[HSE06] Be2SnGeP4 (I-4), biaxially strained by -1.5% in the (001) plane, cell otherwise fixed: lowest Γ-point phonon frequency excluding acoustic modes (imaginary reported as negative) = 120.4 cm-1
[PBEsol] YAu2Si2 (I4/mmm): lowest Γ-point phonon frequency excluding acoustic modes (imaginary reported as negative) = 54.34 cm-1
[r2SCAN] Cd7S4TeSe2 (Cm): lowest Γ-point phonon frequency excluding acoustic modes (imaginary reported as negative) = 25.90 cm-1
[r2SCAN] CsInCl2 (R-3m), in the CsInBr2 lattice: lowest Γ-point phonon frequency excluding acoustic modes (imaginary reported as negative) = -36.97 cm-1, ⟨ε_∞⟩ = 2.924, long-wavelength refractive index n_∞ averaged over polarisation directions = 1.710, n_e − n_o = -0.060